Computed values

## hydroxylated monoclinic HfO2(001), with 7.6 bridging OH per nm², then modified (added HCl: 7.6 per nm²), recoil ejection of HCl from the surface, kick along the outward normal to the group HCl as a whole, which has no covalent bonds to the surface and whose Cl is outermost, 1.06 nm² cell at 0 K, one trajectory after a recoil of 0.3624 eV
r2SCAN molecular dynamics results
normal component of the HCl kinetic energy after 38.8 fs: 0.28 eV
normal component of the HCl kinetic energy after 83.8 fs: 0.19 eV
normal component of the HCl kinetic energy after 139.3 fs: 0.12 eV